Simulation summary

Formula & Symmetry & Case & Method & Result \\
\hline
Pt₃TeSSe₄ & No. 156 & (0001) in-plane biaxial strain of +2% & HSE06+D3(BJ) & density of states within about 0.2 eV of the Fermi energy 0.219 states/eV per atom; strain energy E$_s$ 10.28 meV/atom; direction-averaged in-plane stress σ$_{ip}$ (positive for tension) 4.251 GPa \\
InAuMg & F$\bar{4}$3m & - & MS2 & density of states within about 0.2 eV of the Fermi energy 0.385 states/eV per atom; mean magnitude of the group velocity on the Fermi surface 11.00 10⁵ m/s \\